Simulation summary

Within r²SCAN, PrFe4B4 [P42/n] is found to have an epitaxial strain on MgO(001) at the optimal symmetry-conserving lattice match of 16.8 %, a minimal coincident interface area (MCIA) with MgO(001) at 2% tolerance of 230 Å², a misfit strain ε on the MgO(001) substrate (optimal simple match with symmetry preserved) of 16.8 % and a misfit strain for the best simple lattice match to MgO(001) of 16.8 %.